{"formula": "Ni6GaAl5", "sg": "No. 65", "xc": "r²SCAN", "average QTAIM atomic volume of Ni [Å3]": 16.7, "average QTAIM atomic volume of Ga [Å3]": 12.3, "average QTAIM atomic volume of Al [Å3]": 5.8}
{"formula": "Nb3VSn2C2", "sg": "No. 156", "xc": "r²SCAN", "450 nm reflectance [%]": 46, "550 nm reflectance [%]": 47, "633 nm reflectance [%]": 50, "650 nm reflectance [%]": 51}
{"formula": "LiTl2PSe4", "sg": "I-4", "xc": "r2SCAN+rVV10", "distance between the nearest phosphorus and selenium atoms [Å]": 2.22, "distance between the nearest lithium and selenium atoms [Å]": 2.51, "distance between the nearest thallium and selenium atoms [Å]": 3.20}
{"formula": "Pd5InTe", "sg": "No. 123", "xc": "r²SCAN", "avg. Bader charge (Pd) [e]": -0.22, "avg. Bader charge (In) [e]": 0.84, "avg. Bader charge (Te) [e]": 0.26}
{"formula": "Ra2CrNpO6", "sg": "No. 225", "xc": "r2SCAN+U", "Cr-site μ_spin magnitude (incl. SOC) [Bohr magnetons]": 2.49, "Np-site μ_spin magnitude (incl. SOC) [Bohr magnetons]": 1.67, "total spin moment (SOC included) [μB per formula unit]": 1.12}
{"formula": "SrLa2Cu2", "sg": "No. 127", "xc": "r²SCAN", "unscreened plasma energy of the conduction electrons [eV]": 2.80, "smallest eigenvalue of the unscreened plasma frequency tensor [eV]": 2.61, "lowest plasmon energy [eV]": 10.13, "−Re(ε)/Im(ε) at a wavelength of 633 nm": 0.44, "percentage of solar radiation absorbed by an opaque slab [%]": 39, "luminous transmittance of a 10 nm thick film [%]": 36}
{"formula": "LaIr2Ge2", "sg": "No. 139", "xc": "r²SCAN", "volume-normalised absorption cross-section of a small spherical particle in water over 400–700 nm [μm²/μm³]": 13, "volume-normalised absorption cross-section of a small spherical particle in water over 700–1350 nm [μm²/μm³]": 6.7}
{"formula": "Y4Ni3Ga", "sg": "Pmm2", "xc": "r²SCAN", "remark": "metallic, and in good metals electrons carry most of the heat", "ratio of bulk to shear moduli (K/G)": 2.97, "longitudinal speed of sound [km s⁻¹]": 4.30, "shear sound velocity [km s⁻¹]": 2.07, "average acoustic velocity [km s⁻¹]": 2.33, "θD [K]": 252, "minimum lattice thermal conductivity [W/m-K]": 0.62}
{"formula": "Hf2Nb2Zn", "sg": "No. 139", "xc": "r²SCAN", "average QTAIM atomic volume of Hf [Å3]": 17.3, "average QTAIM atomic volume of Nb [Å3]": 19.6, "average QTAIM atomic volume of Zn [Å3]": 19.9}
{"formula": "Ca2FeRuB2", "sg": "No. 115", "xc": "r2SCAN+rVV10", "ρλ product along the least favorable axis [×10⁻¹⁶ Ω m²]": 187, "transport spin polarization Pt [%]": -46}
{"formula": "K6TlF12", "sg": "No. 148", "xc": "r²SCAN", "net magnetization [T]": 0.094}
{"formula": "NbGe", "sg": "No. 198", "xc": "r²SCAN", "ΔHf [eV atom⁻¹]": -0.39}
{"formula": "Ba6PtCuAu2", "sg": "R3", "xc": "r²SCAN", "plasma energy [eV]": 1.90, "rms band velocity at the Fermi level [×10⁵ m/s]": 3.00, "interconnect figure of merit ρλ [×10⁻¹⁶ Ω m²]": 44.0, "smallest principal plasma frequency [eV]": 1.73, "maximum plasma energy ħω_p [eV]": 2.19, "resistivity scaling figure of merit ρλ for the best axis [×10⁻¹⁶ Ω m²]": 35.6}
{"formula": "Nb5Ge", "sg": "No. 65", "xc": "r²SCAN", "lightness (L*)": 81, "a* coordinate in CIELAB color space": 3, "CIELAB b* (+ yellow, − blue)": 5, "chroma C*": 6}
{"formula": "PbInPuCl6", "sg": "No. 163", "xc": "HSE06", "computed smallest direct gap [eV]": 3.11}
{"formula": "Mg2Ru5SiP2", "sg": "No. 127", "xc": "r²SCAN", "avg. Bader charge (Mg) [e]": 1.64, "avg. Bader charge (Ru) [e]": -0.58, "avg. Bader charge (Si) [e]": 0.36, "avg. Bader charge (P) [e]": -0.38}
{"formula": "CaCd2Br6", "sg": "C2/m", "xc": "r2SCAN+rVV10 shifted to the HSE06 gap", "photon energy at which the direct absorption coefficient reaches 1 μm⁻¹ [eV]": 4.36, "computed offset of the absorption onset above the band gap [eV]": 0.18, "photon energy at which the direct absorption coefficient reaches 10 μm⁻¹ [eV]": 5.09, "direct optical absorption coefficient α at λ = 589 nm [per μm]": 0.00, "theoretical maximum power conversion efficiency of a 0.5 μm thick solar cell from direct absorption [%]": 0.0}
{"formula": "Ca2MnPtO6", "sg": "No. 12", "xc": "r2SCAN+U", "stiffness coefficient c46 [GPa]": -37.5}
{"formula": "LiFeGeO4", "sg": "No. 74", "xc": "r2SCAN+U", "effective mass of holes in the b direction [m0]": 0.83, "effective hole mass parallel to a [m0]": 30}
{"formula": "Mg2Sn5", "sg": "Pmmn", "xc": "r²SCAN", "V/N [Å³/atom]": 25.7}
{"formula": "BiN2F5", "sg": "Immm", "xc": "r2SCAN+rVV10", "abs(CQ) for N [MHz]": 5.63, "max. NQR freq. (N) [MHz]": 4.24}
{"formula": "RbCuPu2S4", "sg": "No. 63", "xc": "r²SCAN", "4p orbital population per Rb atom (occupied states)": 6.0, "band center ε_4p − E_VBM of occupied Rb states [eV]": -11.23, "3d orbital population per Cu atom (occupied states)": 9.7, "band center ε_3d − E_VBM of occupied Cu states [eV]": -2.35, "6d orbital population per Pu atom (occupied states)": 2.0, "5f orbital population per Pu atom (occupied states)": 5.3}
{"formula": "La2NiRh4Sb3", "sg": "No. 115", "xc": "r²SCAN", "Ni-site μ_spin magnitude (incl. SOC) [Bohr magnetons]": 0.77, "Rh-site μ_spin magnitude (incl. SOC) [Bohr magnetons]": 0.15, "total spin moment (SOC included) [μB per formula unit]": 0.78}
{"formula": "SrAu2Ga", "sg": "No. 62", "xc": "r²SCAN", "interband ε2 at 0.5 eV": 54, "interband ε2 at 0.75 eV": 49, "interband ε2 at 1 eV": 54, "interband ε2 at 1.25 eV": 29, "interband ε2 at 1.5 eV": 23, "interband ε2 at 2 eV": 15}